Relaxed structures from a DFT study of interstitial O near the interface of amorphous SiO2 on amorphous InGaZnO4 (model 2)

They can include metastable forms and reference structures, such as a clean host or a free molecule. Learned potentials proposed many of the starting structures, and made any amorphous part.

A periodic cell (Ga20In20O151Si35Zn20, charge +2), relaxed in r2SCAN:
246
Lattice="11 0 0 0 11 0 0 0 26.7144" pbc="T T T"
In 8.305 5.685 0.005
In 10.935 9.026 0.105
O 6.722 1.405 0.248
O 3.564 9.074 0.174
Zn 8.632 1.093 0.4
O 7.27 3.862 0.539
O 6.694 6.854 0.734
Zn 10.57 3.744 0.834
O 6.813 9.44 0.866
Zn 5.695 10.966 0.854
O 9.67 10.597 1.041
Ga 2.518 10.525 1.143
Zn 2.649 7.577 1.226
O 9.724 7.917 1.432
O 9.467 2.378 1.709
O 3.942 6.254 1.683
Zn 2.338 2.581 1.755
O 1.402 9.199 1.809
O 4.161 0.055 1.865
O 9.102 5.311 2.026
O 1.591 0.885 2.138
O 1.001 4.082 2.103
Zn 10.57 0.809 2.429
Zn 10.691 6.597 2.384
In 8.411 9.256 2.356
In 7.875 3.418 2.623
In 5.708 6.653 2.585
O 1.489 6.862 2.926
O 3.509 3.342 3.008
In 2.835 5.275 3.197
O 6.603 2.027 3.466
O 7.454 7.624 3.467
Ga 4.57 10.254 3.511
O 6.756 5.068 3.627
Ga 1.602 8.608 3.643
O 8.95 10.883 3.569
O 3.507 8.765 3.716
O 6.391 10.175 3.749
Ga 8.495 5.967 3.808
In 0.117 3.657 3.946
Zn 4.797 2.403 4.04
O 0.146 1.655 4.242
Zn 1.917 0.861 4.297
O 9.139 4.045 4.382
O 4.438 6.262 4.411
O 10.076 6.688 4.413
O 3.866 0.625 4.529
Ga 7.323 0.672 4.506
O 0.879 10.039 4.62
O 1.575 4.705 5.123
Zn 6.882 8.649 5.15
Zn 10.086 0.083 5.155
Ga 5.732 5.152 5.327
Ga 3.699 7.721 5.447
O 1.768 7.804 5.538
O 4.582 3.648 5.636
O 8.66 1.319 5.708
O 5.023 9.019 5.946
O 6.623 6.74 6.131
O 8.345 9.552 6.062
O 6.207 0.948 6.241
O 2.328 1.845 6.245
Ga 2.78 3.653 6.163
In 0.221 6.369 6.165
In 9.024 3.278 6.433
O 7.047 4.234 6.389
In 4.324 0.055 6.536
Ga 1.088 9.489 6.471
O 10.984 0 6.91
O 3.947 6.678 7.014
O 9.533 5.33 7.093
Zn 6.123 2.716 7.241
Ga 7.729 5.814 7.32
O 2.685 9.902 7.265
Zn 7.873 0.409 7.353
Ga 0.881 1.519 7.401
O 10.879 3.053 7.417
O 10.863 8.337 7.441
Zn 5.533 7.741 7.5
Ga 9.036 8.842 7.582
O 2.786 4.127 7.928
O 7.991 2.302 8.135
O 1.052 6.105 8.195
Ga 2.956 5.984 8.375
O 8.191 7.407 8.357
O 4.417 0.648 8.583
Zn 0.078 4.478 8.75
O 8.364 10.133 8.775
Zn 3.355 2.506 8.861
O 5.374 3.086 8.98
O 5.408 8.785 9.022
O 1.68 1.456 9.061
O 7.189 5.234 9.052
Ga 0.652 7.833 9.238
In 3.519 9.729 9.187
O 2.564 7.756 9.535
Ga 8.588 2.704 9.825
O 4.178 5.785 9.795
Ga 8.708 6.167 9.816
Ga 5.652 4.668 9.918
O 0.491 9.595 10.019
O 9.965 1.511 10.096
Zn 9.801 10.573 10.05
O 9.483 4.382 10.153
O 10.313 7.081 10.232
In 6.993 8.924 10.325
In 5.28 1.342 10.446
Ga 0.687 1.988 10.5
O 3.694 2.661 10.822
O 1.034 3.824 10.768
O 7.336 2.139 11.088
Ga 3.704 7.088 11.133
O 3.48 10.616 11.059
O 7.871 7.11 11.173
O 6.074 10.617 11.302
O 8.7 9.733 11.52
Ga 2.722 3.934 11.634
O 5.907 4.736 11.738
In 1.555 10.121 11.735
O 5.312 7.882 11.842
Zn 10.559 4.645 11.92
O 0.9 1.111 12.078
O 2.982 5.69 12.222
In 9.646 7.955 12.25
O 2.709 8.274 12.261
In 7.577 0.365 12.489
Zn 6.939 3.391 12.665
O 10.803 6.305 12.79
In 6.69 6.404 12.774
In 4.381 9.648 12.771
Zn 1.477 7.053 13.178
O 0.307 9.056 13.28
O 2.586 3.408 13.389
O 6.158 1.859 13.467
O 8.104 4.737 13.493
O 10.358 3.474 13.594
O 9.003 0.742 13.816
O 8.177 7.566 13.818
O 2.441 10.491 13.781
In 0.953 2.091 13.889
O 5.653 10.494 14.147
In 3.462 5.057 14.26
O 5.271 6.217 14.38
Si 1.137 9.853 14.472
Si 9.186 4.109 14.563
Si 5.615 1.005 14.749
O 0.174 0.078 14.97
O 2.169 6.501 15.054
Si 9.528 10.995 15.119
O 4.148 1.51 15.221
Si 8.167 8.116 15.343
O 8.966 9.506 15.288
O 8.312 3.037 15.408
O 4.021 8.242 15.566
O 1.654 2.492 15.719
O 9.858 5.048 15.72
Si 5.295 7.241 15.677
O 1.429 8.909 15.736
O 6.594 8.159 15.756
O 6.609 1.167 16.027
Si 2.523 7.766 16.033
Si 3.176 2.404 16.137
O 3.899 3.972 16.134
O 9.199 0.794 16.471
Si 7.999 1.869 16.478
O 8.859 7.255 16.499
O 5.091 6.229 16.923
Si 9.409 5.855 17.063
Si 4.669 4.747 17.405
O 2.565 7.516 17.609
O 3.183 1.937 17.667
O 5.943 3.901 17.826
O 8.262 5.073 17.891
O 7.997 2.428 17.986
O 10.578 6.195 18.126
O 0.762 0.781 18.405
Si 7.421 3.839 18.495
O 3.651 4.833 18.628
Si 2.035 1.767 18.788
O 1.416 3.19 19.238
Si 2.593 7.925 19.177
O 9.873 9.775 19.254
O 2.998 9.465 19.434
Si 10.867 0.048 19.557
Si 10.866 6.562 19.687
O 1.148 7.536 19.764
O 2.899 1.085 19.983
O 3.681 7.056 19.978
O 7.378 3.854 20.103
Si 3.814 5.464 20.121
O 9.932 1.125 20.354
O 9.694 7.424 20.42
O 0.124 5.156 20.472
Si 2.569 10.597 20.52
Si 1.274 4.022 20.617
Si 9.298 8.985 20.598
O 0.971 10.507 20.629
O 5.263 5.222 20.715
O 2.659 4.774 21.003
O 7.709 9.052 20.983
Si 6.515 4.448 21.337
Si 9.428 0.571 21.8
O 1.015 2.916 21.772
O 9.842 9.957 21.843
O 7.812 0.532 21.965
O 3.205 10.44 21.974
O 7.383 5.496 22.176
O 5.935 3.261 22.269
Si 7.27 10.003 22.252
O 5.678 9.912 22.361
O 10.116 1.495 22.929
Si 4.402 10.631 23.015
Si 0.511 2.277 23.139
O 4.792 1.158 23.36
O 9.598 4.888 23.411
O 8.888 7.336 23.386
Si 8.266 5.832 23.475
Si 5.31 2.657 23.604
O 7.859 9.659 23.738
O 1.502 1.23 23.94
O 3.99 3.468 24.17
O 0.496 3.44 24.26
O 0.88 6.01 24.291
Si 8.901 8.602 24.39
O 3.919 9.963 24.409
Si 10.763 4.851 24.5
O 6.427 2.753 24.792
O 7.487 5.577 24.845
O 3.151 7.411 24.81
O 10.324 9.125 24.878
Si 1.993 6.428 25.386
O 5.575 8.287 25.449
Si 3.999 8.68 25.376
Si 1.489 1.248 25.544
O 9.974 1.222 25.692
Si 3.491 3.642 25.69
O 8.185 8.076 25.798
O 2.701 5.02 25.915
O 10.194 4.878 26.046
O 0.046 1.905 26.217
O 2.491 2.387 26.21
O 1.621 10.821 26.233
Si 6.292 2.899 26.398
Si 6.748 8.19 26.525
O 1.253 7.181 26.614
O 4.748 3.361 26.695

A periodic cell (Ga20In20O151Si35Zn20, charge +2), relaxed in r2SCAN:
246
Lattice="11 0 0 0 11 0 0 0 26.7144" pbc="T T T"
O 4.726 3.296 -0.001
In 8.31 5.686 0.017
In 10.929 9.005 0.143
O 6.755 1.389 0.247
O 3.659 9.022 0.2
Zn 8.685 1.12 0.416
O 7.269 3.846 0.55
O 6.686 6.838 0.739
Zn 10.515 3.695 0.784
Zn 5.711 10.958 0.849
O 6.811 9.422 0.863
Ga 2.564 10.517 1.122
O 9.666 10.599 1.068
Zn 2.671 7.556 1.212
O 9.725 7.894 1.451
Zn 2.268 2.578 1.712
O 3.935 6.211 1.695
O 1.428 9.201 1.781
O 4.181 0.062 1.875
O 9.511 2.383 1.87
O 9.074 5.299 2.047
O 1.569 0.859 2.121
O 0.952 4.085 2.057
In 8.406 9.247 2.349
Zn 10.684 6.559 2.389
Zn 10.552 0.733 2.48
In 7.847 3.428 2.648
In 5.694 6.648 2.589
O 1.485 6.858 2.909
O 3.419 3.293 3.022
In 2.81 5.253 3.203
O 6.576 2.023 3.47
O 7.436 7.619 3.467
Ga 4.572 10.241 3.512
O 6.735 5.065 3.64
Ga 1.607 8.597 3.627
O 8.942 10.862 3.583
O 3.512 8.749 3.706
Ga 8.478 5.973 3.82
O 6.389 10.172 3.761
In 0.062 3.615 3.882
Zn 4.761 2.388 4.02
O 0.136 1.614 4.236
Zn 1.916 0.854 4.319
O 9.12 4.052 4.411
O 4.417 6.244 4.415
O 10.062 6.694 4.417
O 3.856 0.603 4.538
Ga 7.314 0.677 4.512
O 0.882 10.019 4.612
O 1.526 4.675 5.096
Zn 6.888 8.644 5.15
Zn 10.045 0.021 5.193
Ga 5.71 5.14 5.334
Ga 3.693 7.704 5.448
O 1.768 7.783 5.533
O 4.551 3.634 5.613
O 8.652 1.321 5.712
O 5.022 9.001 5.943
Ga 2.747 3.64 6.137
O 6.619 6.733 6.127
O 8.37 9.538 6.051
O 6.203 0.937 6.249
O 2.279 1.836 6.214
In 0.212 6.343 6.156
In 9.013 3.276 6.446
O 7.02 4.226 6.401
In 4.335 0.023 6.54
Ga 1.091 9.465 6.462
O 10.983 10.976 6.912
O 3.95 6.663 7.018
O 9.52 5.324 7.107
Zn 6.114 2.702 7.251
Ga 7.715 5.807 7.323
O 2.683 9.888 7.262
Zn 7.869 0.414 7.364
Ga 0.861 1.507 7.407
O 10.861 3.04 7.439
O 10.864 8.322 7.441
Zn 5.531 7.731 7.503
Ga 9.039 8.832 7.584
O 2.778 4.109 7.904
O 7.983 2.302 8.146
O 1.049 6.09 8.191
Ga 2.95 5.964 8.369
O 8.178 7.406 8.357
O 4.406 0.644 8.58
Zn 0.068 4.472 8.762
O 8.363 10.128 8.769
Zn 3.347 2.502 8.856
O 5.366 3.077 8.987
O 5.402 8.787 9.016
O 1.673 1.447 9.059
O 7.176 5.236 9.056
Ga 0.65 7.824 9.235
In 3.509 9.723 9.189
O 2.56 7.748 9.533
Ga 8.582 2.697 9.835
O 4.16 5.765 9.798
Ga 8.701 6.162 9.815
Ga 5.644 4.66 9.922
O 0.486 9.588 10.019
O 9.962 1.505 10.102
Zn 9.796 10.568 10.051
O 9.471 4.377 10.164
O 10.307 7.076 10.225
In 6.985 8.92 10.324
In 5.263 1.336 10.453
Ga 0.685 1.984 10.502
O 3.676 2.654 10.821
O 1.026 3.822 10.768
O 7.328 2.133 11.095
Ga 3.695 7.083 11.13
O 3.476 10.614 11.059
O 7.867 7.108 11.172
O 6.066 10.612 11.301
O 8.692 9.731 11.518
Ga 2.715 3.934 11.635
O 5.904 4.732 11.742
In 1.549 10.123 11.733
O 5.305 7.877 11.837
Zn 10.549 4.637 11.928
O 0.9 1.114 12.083
O 2.976 5.689 12.225
In 9.643 7.954 12.246
O 2.703 8.273 12.259
In 7.565 0.361 12.493
Zn 6.94 3.389 12.669
O 10.8 6.305 12.785
In 6.689 6.401 12.773
In 4.373 9.642 12.775
Zn 1.474 7.048 13.177
O 0.301 9.06 13.276
O 2.586 3.408 13.392
O 6.152 1.863 13.473
O 8.107 4.733 13.499
O 10.36 3.468 13.603
O 8.988 0.732 13.823
O 8.177 7.566 13.816
O 2.437 10.492 13.78
In 0.961 2.089 13.9
O 5.645 10.499 14.145
In 3.463 5.056 14.263
O 5.272 6.216 14.377
Si 1.131 9.855 14.468
Si 9.188 4.106 14.572
Si 5.612 1.009 14.755
O 0.171 0.082 14.967
O 2.167 6.501 15.053
Si 9.525 10.991 15.123
O 4.15 1.518 15.237
Si 8.163 8.114 15.341
O 8.98 9.494 15.296
O 8.316 3.038 15.423
O 4.017 8.249 15.537
O 1.661 2.496 15.732
O 9.864 5.051 15.722
Si 5.294 7.253 15.665
O 6.587 8.178 15.738
O 1.421 8.908 15.731
O 6.611 1.163 16.03
Si 2.524 7.772 16.022
O 3.901 3.988 16.146
Si 3.182 2.416 16.155
O 9.199 0.788 16.476
Si 7.999 1.865 16.487
O 8.826 7.239 16.503
O 5.092 6.25 16.918
Si 9.42 5.857 17.068
Si 4.686 4.766 17.408
O 2.589 7.536 17.599
O 3.199 1.963 17.689
O 5.972 3.926 17.801
O 8.31 5.056 17.925
O 7.993 2.416 17.999
O 10.599 6.236 18.108
O 0.783 0.827 18.437
Si 7.433 3.835 18.505
O 3.693 4.85 18.649
Si 2.062 1.801 18.822
Si 2.617 7.962 19.163
O 1.452 3.226 19.273
O 9.895 9.825 19.271
O 3.027 9.502 19.413
Si 10.898 0.084 19.589
Si 10.889 6.606 19.669
O 1.167 7.584 19.744
O 2.925 1.112 20.014
O 3.703 7.095 19.968
O 7.357 3.845 20.11
Si 3.846 5.507 20.134
O 9.985 1.153 20.421
O 9.713 7.458 20.405
O 0.15 5.208 20.46
Si 2.604 10.612 20.528
Si 1.297 4.081 20.636
Si 9.33 9.017 20.606
O 1.007 10.517 20.641
O 5.295 5.286 20.74
O 2.686 4.827 21.019
O 7.744 9.092 20.99
Si 6.527 4.469 21.352
O 1.002 3.013 21.811
Si 9.499 0.574 21.865
O 9.89 9.954 21.87
O 7.883 0.551 22.037
O 3.244 10.419 21.975
O 7.443 5.486 22.179
O 5.912 3.305 22.289
Si 7.313 10.025 22.272
O 5.721 9.95 22.353
O 10.216 1.457 23.009
Si 4.436 10.639 23.018
Si 0.579 2.308 23.17
O 4.801 1.174 23.351
O 9.642 4.855 23.437
O 8.952 7.311 23.422
Si 8.314 5.809 23.491
Si 5.298 2.673 23.616
O 7.878 9.628 23.754
O 1.676 1.299 23.879
O 3.971 3.461 24.198
O 0.927 5.989 24.276
O 0.527 3.415 24.355
Si 8.924 8.586 24.414
O 3.994 9.962 24.416
Si 10.801 4.847 24.536
O 6.417 2.763 24.802
O 7.515 5.555 24.849
O 3.17 7.434 24.785
O 10.333 9.153 24.915
Si 2.023 6.447 25.372
O 5.617 8.248 25.415
Si 4.046 8.671 25.375
Si 1.55 1.227 25.484
Si 3.472 3.651 25.717
O 8.21 8.053 25.821
O 2.752 5.065 25.936
O 10.923 1.167 25.951
O 9.995 2.195 26.039
O 10.239 4.981 26.079
O 1.903 10.828 26.145
O 2.373 2.47 26.237
Si 6.289 2.877 26.41
Si 6.757 8.17 26.525
O 1.277 7.208 26.59

A periodic cell (Ga20In20O151Si35Zn20, charge +2), relaxed in r2SCAN:
246
Lattice="11 0 0 0 11 0 0 0 26.7144" pbc="T T T"
In 8.301 5.685 0.004
In 10.932 9.025 0.104
O 6.721 1.404 0.248
O 3.561 9.073 0.173
Zn 8.631 1.091 0.397
O 7.267 3.862 0.539
O 6.69 6.854 0.734
Zn 10.567 3.745 0.833
O 6.81 9.441 0.865
Zn 5.692 10.967 0.854
O 9.668 10.595 1.04
Ga 2.514 10.525 1.141
Zn 2.646 7.577 1.226
O 9.72 7.916 1.431
O 9.464 2.378 1.707
O 3.938 6.254 1.682
Zn 2.335 2.581 1.753
O 1.399 9.199 1.808
O 4.157 0.055 1.864
O 9.1 5.311 2.025
O 1.588 0.885 2.136
O 0.998 4.083 2.102
Zn 10.567 0.809 2.427
Zn 10.688 6.597 2.383
In 8.408 9.256 2.355
In 7.871 3.418 2.622
In 5.704 6.653 2.584
O 1.486 6.862 2.925
O 3.507 3.342 3.005
In 2.832 5.274 3.196
O 6.599 2.027 3.465
O 7.451 7.624 3.467
Ga 4.566 10.254 3.51
O 6.752 5.068 3.627
Ga 1.598 8.608 3.642
O 8.946 10.884 3.569
O 3.503 8.765 3.715
O 6.386 10.174 3.748
Ga 8.492 5.967 3.808
In 0.112 3.66 3.945
Zn 4.794 2.404 4.04
O 0.144 1.657 4.239
Zn 1.915 0.863 4.295
O 9.135 4.044 4.382
O 4.434 6.262 4.41
O 10.073 6.687 4.412
O 3.862 0.626 4.528
Ga 7.319 0.672 4.506
O 0.875 10.041 4.619
O 1.571 4.705 5.123
Zn 6.877 8.649 5.149
Zn 10.086 0.09 5.151
Ga 5.728 5.152 5.326
Ga 3.694 7.721 5.447
O 1.763 7.805 5.537
O 4.577 3.648 5.635
O 8.657 1.32 5.707
O 5.018 9.019 5.945
O 6.618 6.739 6.13
O 8.333 9.554 6.067
O 6.203 0.949 6.239
O 2.323 1.846 6.243
Ga 2.776 3.653 6.163
In 0.217 6.369 6.165
In 9.02 3.279 6.434
O 7.042 4.234 6.389
In 4.32 0.055 6.534
Ga 1.083 9.49 6.47
O 10.979 0 6.908
O 3.943 6.678 7.014
O 9.527 5.331 7.091
Zn 6.121 2.714 7.241
Zn 7.871 0.405 7.349
Ga 7.724 5.813 7.32
O 2.681 9.903 7.264
Ga 0.877 1.519 7.4
O 10.875 3.053 7.419
O 10.858 8.337 7.441
Zn 5.529 7.741 7.499
Ga 9.031 8.841 7.582
O 2.781 4.126 7.929
O 7.987 2.3 8.134
O 1.048 6.105 8.194
Ga 2.953 5.985 8.375
O 8.186 7.406 8.357
O 4.414 0.648 8.582
Zn 0.081 4.475 8.753
O 8.361 10.132 8.777
Zn 3.352 2.505 8.86
O 5.37 3.086 8.979
O 5.404 8.784 9.021
O 1.676 1.456 9.06
O 7.186 5.232 9.052
Ga 0.649 7.833 9.237
In 3.515 9.729 9.185
O 2.561 7.755 9.535
Ga 8.584 2.704 9.823
O 4.175 5.784 9.794
Ga 8.705 6.165 9.815
Ga 5.648 4.667 9.917
O 0.489 9.595 10.018
Zn 9.798 10.572 10.05
O 9.961 1.51 10.097
O 9.48 4.381 10.153
O 10.31 7.081 10.231
In 6.99 8.923 10.323
In 5.276 1.341 10.445
Ga 0.684 1.987 10.499
O 3.69 2.66 10.821
O 1.031 3.824 10.765
O 7.332 2.139 11.087
Ga 3.701 7.088 11.132
O 3.477 10.616 11.057
O 7.867 7.109 11.172
O 6.072 10.616 11.301
O 8.698 9.732 11.52
Ga 2.719 3.934 11.632
O 5.902 4.735 11.738
In 1.552 10.121 11.734
O 5.309 7.881 11.842
Zn 10.554 4.645 11.919
O 0.897 1.111 12.077
O 2.978 5.69 12.22
In 9.642 7.953 12.249
O 2.706 8.274 12.26
In 7.576 0.366 12.486
Zn 6.935 3.39 12.664
O 10.8 6.304 12.789
In 6.686 6.404 12.773
In 4.379 9.648 12.769
Zn 1.474 7.053 13.176
O 0.304 9.056 13.279
O 2.582 3.408 13.387
O 6.156 1.857 13.466
O 8.101 4.737 13.491
O 10.354 3.474 13.593
O 9.001 0.743 13.814
O 8.173 7.566 13.817
O 2.438 10.492 13.779
In 0.949 2.091 13.888
O 5.648 10.492 14.148
In 3.458 5.057 14.258
O 5.267 6.216 14.38
Si 1.134 9.853 14.47
Si 9.182 4.109 14.561
Si 5.612 1.004 14.748
O 0.171 0.078 14.968
O 2.165 6.501 15.052
Si 9.525 10.995 15.117
O 4.145 1.512 15.219
Si 8.164 8.116 15.342
O 8.961 9.507 15.285
O 8.307 3.037 15.406
O 4.018 8.241 15.566
O 1.65 2.492 15.718
O 9.854 5.048 15.718
Si 5.292 7.24 15.677
O 1.426 8.909 15.735
O 6.592 8.157 15.756
O 6.605 1.167 16.026
Si 2.52 7.766 16.032
Si 3.172 2.404 16.136
O 3.894 3.973 16.134
O 9.196 0.794 16.469
Si 7.995 1.869 16.477
O 8.859 7.257 16.497
O 5.087 6.228 16.923
Si 9.406 5.855 17.061
Si 4.666 4.747 17.404
O 2.56 7.515 17.608
O 3.179 1.936 17.666
O 5.941 3.899 17.821
O 8.258 5.074 17.889
O 7.995 2.429 17.985
O 10.575 6.195 18.125
O 0.758 0.781 18.404
Si 7.417 3.839 18.493
O 3.65 4.83 18.628
Si 2.031 1.766 18.786
O 1.412 3.19 19.237
Si 2.59 7.924 19.176
O 9.869 9.775 19.253
O 2.995 9.464 19.434
Si 10.863 0.048 19.556
Si 10.862 6.561 19.687
O 1.145 7.533 19.764
O 2.895 1.084 19.981
O 3.679 7.055 19.975
O 7.373 3.855 20.1
Si 3.811 5.463 20.121
O 9.928 1.125 20.353
O 9.691 7.425 20.419
O 0.118 5.155 20.471
Si 2.566 10.597 20.519
Si 1.269 4.021 20.616
Si 9.295 8.985 20.597
O 0.967 10.507 20.628
O 5.258 5.221 20.719
O 2.653 4.775 21.001
O 7.705 9.051 20.981
Si 6.512 4.447 21.337
Si 9.423 0.571 21.799
O 1.011 2.915 21.77
O 9.838 9.958 21.842
O 7.807 0.531 21.963
O 3.202 10.443 21.973
O 7.381 5.494 22.175
O 5.932 3.259 22.267
Si 7.266 10.002 22.25
O 5.674 9.91 22.359
O 10.11 1.497 22.927
Si 4.399 10.63 23.015
Si 0.506 2.277 23.137
O 4.793 1.155 23.362
O 9.595 4.888 23.41
O 8.884 7.335 23.385
Si 8.263 5.831 23.474
Si 5.309 2.655 23.603
O 7.855 9.658 23.736
O 1.497 1.229 23.939
O 3.988 3.466 24.169
O 0.493 3.44 24.259
O 0.876 6.01 24.291
Si 8.896 8.601 24.389
O 3.915 9.962 24.407
Si 10.76 4.851 24.5
O 6.425 2.754 24.791
O 7.483 5.576 24.844
O 3.148 7.41 24.809
O 10.32 9.125 24.878
Si 1.99 6.427 25.386
O 5.571 8.287 25.448
Si 3.996 8.679 25.376
Si 1.484 1.248 25.543
O 9.97 1.228 25.689
Si 3.489 3.64 25.688
O 8.181 8.075 25.797
O 2.698 5.019 25.913
O 10.19 4.878 26.045
O 0.043 1.907 26.218
O 2.488 2.386 26.209
O 1.615 10.821 26.231
Si 6.29 2.898 26.398
Si 6.744 8.19 26.525
O 1.25 7.18 26.613
O 4.745 3.359 26.694

A periodic cell (Ga20In20O151Si35Zn20, charge +2), relaxed in r2SCAN:
246
Lattice="11 0 0 0 11 0 0 0 26.7144" pbc="T T T"
O 4.738 3.311 0.023
In 0.052 8.998 0.05
O 3.855 9.141 0.15
O 6.533 1.211 0.404
O 9.9 10.958 0.424
O 7.262 3.686 0.552
Zn 5.421 10.604 0.587
Zn 10.566 3.604 0.735
O 6.71 6.77 0.709
O 6.88 9.368 0.823
Zn 8.257 0.901 1.205
Zn 2.733 7.69 1.226
Ga 2.496 10.663 1.227
O 9.832 8.237 1.569
Zn 2.315 2.675 1.703
O 3.906 6.275 1.655
O 9.437 2.413 1.778
O 1.498 9.236 1.768
O 4.154 0.098 1.896
O 9.019 5.413 2.002
O 0.923 4.099 2.055
O 1.56 0.981 2.185
Zn 10.608 6.657 2.356
Zn 10.629 0.939 2.505
In 8.248 9.148 2.51
In 5.671 6.599 2.557
In 7.838 3.472 2.67
O 1.427 6.907 2.885
O 8.883 0.035 3.006
O 3.46 3.424 2.975
In 2.769 5.343 3.199
O 6.519 2.085 3.464
O 7.342 7.581 3.521
Ga 4.562 10.289 3.526
O 6.704 5.064 3.638
Ga 1.574 8.628 3.634
O 3.492 8.799 3.712
Ga 8.456 5.965 3.838
O 6.401 10.205 3.796
In 0.086 3.7 3.917
Zn 4.704 2.463 4.019
O 0.109 1.706 4.32
Zn 1.882 0.9 4.394
O 9.108 4.083 4.368
O 4.395 6.29 4.39
O 10.029 6.725 4.391
O 3.851 0.656 4.543
Ga 7.138 0.772 4.587
O 0.815 10.066 4.574
Zn 10.004 0.046 5.121
O 1.531 4.733 5.112
Zn 6.83 8.652 5.231
Ga 5.66 5.17 5.342
Ga 3.668 7.753 5.445
O 1.737 7.832 5.503
O 8.602 1.31 5.594
O 4.508 3.678 5.627
O 8.48 9.497 5.851
O 4.994 9.046 5.962
O 6.559 6.748 6.136
Ga 2.717 3.677 6.184
In 0.178 6.395 6.159
O 6.158 0.978 6.285
O 2.296 1.855 6.261
In 9.011 3.282 6.41
O 7.005 4.241 6.359
Ga 1.042 9.515 6.453
In 4.268 0.088 6.564
O 10.943 0.003 6.904
O 9.488 5.342 7.021
O 3.901 6.673 6.987
O 2.648 9.895 7.245
Zn 6.101 2.767 7.283
Ga 7.7 5.823 7.295
Zn 7.882 0.505 7.366
Ga 0.831 1.513 7.415
O 10.867 3.074 7.395
O 10.843 8.336 7.405
Zn 5.471 7.718 7.533
Ga 9.018 8.861 7.487
O 2.734 4.146 7.946
O 8.018 2.349 8.104
O 1.01 6.112 8.179
O 8.169 7.436 8.293
Ga 2.919 6.008 8.377
O 4.366 0.651 8.592
O 8.354 10.156 8.658
Zn 0.118 4.452 8.78
Zn 3.3 2.518 8.88
O 5.357 3.09 9.005
O 7.165 5.261 9.026
O 5.362 8.797 9.022
O 1.629 1.442 9.065
Ga 0.619 7.841 9.215
In 3.464 9.743 9.188
O 2.531 7.751 9.51
Ga 8.576 2.726 9.814
O 4.186 5.823 9.764
Ga 8.688 6.189 9.779
Ga 5.636 4.674 9.91
O 0.479 9.606 9.984
Zn 9.774 10.559 9.977
O 9.927 1.502 10.09
O 9.463 4.4 10.131
O 10.275 7.107 10.203
In 6.927 8.909 10.344
In 5.235 1.364 10.45
Ga 0.65 1.967 10.511
O 3.635 2.64 10.842
O 0.991 3.815 10.754
O 7.325 2.156 11.073
Ga 3.686 7.084 11.126
O 3.44 10.608 11.064
O 7.836 7.101 11.151
O 6.046 10.636 11.285
O 8.669 9.725 11.449
Ga 2.676 3.914 11.643
O 5.888 4.738 11.73
In 1.514 10.113 11.73
O 5.292 7.889 11.838
Zn 10.52 4.653 11.916
O 0.86 1.101 12.092
O 2.969 5.674 12.2
In 9.62 7.945 12.225
O 2.675 8.257 12.242
In 7.583 0.382 12.431
Zn 6.909 3.388 12.662
O 10.752 6.298 12.8
In 6.669 6.399 12.77
In 4.335 9.644 12.773
Zn 1.44 7.024 13.144
O 0.27 9.059 13.264
O 6.154 1.834 13.448
O 2.51 3.423 13.403
O 8.066 4.734 13.509
O 10.311 3.45 13.579
O 8.977 0.682 13.805
O 8.141 7.578 13.8
O 2.416 10.467 13.78
In 0.908 2.082 13.905
O 5.604 10.473 14.148
In 3.436 5.05 14.25
O 5.246 6.203 14.376
Si 1.109 9.833 14.465
Si 9.155 4.089 14.561
Si 5.595 0.987 14.729
O 0.152 0.058 14.972
O 2.137 6.484 15.03
Si 9.507 10.955 15.116
O 4.135 1.527 15.19
Si 8.142 8.088 15.339
O 8.967 9.462 15.318
O 8.281 3.009 15.398
O 3.991 8.225 15.558
O 1.627 2.448 15.737
O 9.846 5 15.729
Si 5.268 7.228 15.673
O 1.396 8.883 15.728
O 6.569 8.143 15.755
O 6.582 1.137 16.014
Si 2.492 7.74 16.013
Si 3.155 2.388 16.129
O 3.854 3.969 16.137
O 9.176 0.766 16.459
Si 7.973 1.836 16.463
O 8.813 7.195 16.484
O 5.057 6.219 16.922
Si 9.4 5.818 17.064
Si 4.663 4.726 17.391
O 2.539 7.46 17.586
O 3.197 1.908 17.658
O 5.962 3.883 17.741
O 8.285 5.03 17.932
O 7.982 2.383 17.977
O 10.578 6.19 18.112
O 0.776 0.763 18.423
Si 7.406 3.795 18.474
O 3.706 4.768 18.665
Si 2.063 1.734 18.791
Si 2.607 7.874 19.149
O 1.453 3.156 19.256
O 9.893 9.766 19.277
O 3.005 9.42 19.384
Si 10.894 0.03 19.582
Si 10.879 6.525 19.677
O 1.18 7.472 19.771
O 3.718 7.024 19.942
O 2.933 1.034 19.974
O 7.297 3.78 20.078
Si 3.829 5.436 20.143
O 9.984 1.102 20.418
O 9.729 7.4 20.426
O 0.11 5.107 20.452
Si 2.6 10.54 20.491
Si 1.278 3.995 20.623
Si 9.344 8.959 20.617
O 1.005 10.461 20.632
O 5.24 5.19 20.823
O 2.642 4.781 21.012
O 7.76 9.024 21.008
Si 6.531 4.409 21.351
O 1.028 2.895 21.789
Si 9.493 0.533 21.862
O 9.896 9.915 21.877
O 3.252 10.335 21.934
O 7.879 0.493 22.04
O 7.485 5.461 22.09
Si 7.336 9.961 22.287
O 6.033 3.258 22.369
O 5.743 9.89 22.355
O 10.175 1.448 23.008
Si 4.444 10.594 22.963
Si 0.562 2.259 23.171
O 4.757 1.144 23.259
O 9.667 4.836 23.398
Si 8.322 5.764 23.423
O 8.949 7.264 23.374
Si 5.331 2.593 23.632
O 7.907 9.57 23.772
O 1.559 1.214 23.971
O 4.025 3.428 24.2
O 0.572 3.43 24.289
O 0.921 6.009 24.328
Si 8.975 8.517 24.388
O 4.021 9.928 24.377
Si 10.815 4.832 24.505
O 7.484 5.471 24.756
O 3.231 7.402 24.839
O 10.407 9.045 24.842
O 6.388 2.533 24.876
Si 4.148 8.646 25.335
Si 2.058 6.425 25.401
O 5.719 8.216 25.364
Si 1.497 1.236 25.576
Si 3.513 3.625 25.71
O 8.307 7.945 25.813
O 2.753 5.02 25.927
O 10.018 0.807 25.992
O 10.202 4.852 26.038
O 2.464 2.412 26.244
O 1.749 10.805 26.239
O 0.051 1.803 26.268
Si 6.239 2.698 26.479
Si 6.85 8.097 26.495
In 8.233 5.493 26.649
O 1.342 7.217 26.619
